We ran DFT-HSE06 on aluminum incorporated on the silicon sublattice adjacent to a native carbon interstitial in 4H-SiC [P6_3mc] (4H polytype, charge 0, spin 1/2, on the quasi-cubic site of Si, about Cs symmetry, nucleus: Si with 4 C at 1.85 to 1.90 Å, 4.54 Å from the atom with the most spin, mean of 2 alike) (remark: rough, as it's sensitive to the k-mesh; the isotropic part lacks core polarization) and found that its ²⁹Si isotropic hf coupling (A_xx + A_yy + A_zz)/3 is -12.3 MHz and its silicon-29 dipolar hyperfine coupling constant (A∥ − A_iso)/2 is -0.89 MHz.
We ran r2SCAN-D4/SMD//B3LYP-D4 with no outer waters on [In(C6H4O2)(H2O)4]^+ + C6H4O2^2- = [In(C6H4O2)2(H2O)2]^- + 2 H2O (aqueous) (ligand, in any protonation state: catecholate) (remark: the same calculation in ωB97M-V/SMD missed its lab check; the method's mean absolute error on like measurements is 8.8 log units) and found that its lg K for complex formation at 25 °C is 29.5.